rhombohedral BaAgZn2 (space group R-3m, #166) was studied in PET-OMat-S (machine-learned potential), where its lowest optical phonon at the zone centre (negative if imaginary) equals 39.82 cm⁻¹.
orthorhombic BaPbTi2O6 (space group Amm2, #38) (at a pressure of 10 GPa) was studied in PBEsol, where its lowest optical phonon at the zone centre (negative if imaginary) equals 33.99 cm⁻¹, its mean electronic relative permittivity equals 7.307 and its long-wavelength refractive index (mean over directions) equals 2.703.